Simulation summary

When an O atom (bonded to 2 In, 1 Ga and 1 Zn at 1.99 to 2.20 Å) in melt-quenched amorphous InGaZnO<sub>4</sub> (quench rate 270 K/ps) (defect-free, quenched sample 8) is calculated with r2SCAN meta-GGA (remark: such values missed their lab check; a learned potential made the glass), the ¹⁷O C_Q is -2.57 MHz and the quadrupolar asymmetry parameter η<sub>Q</sub> is 0.35.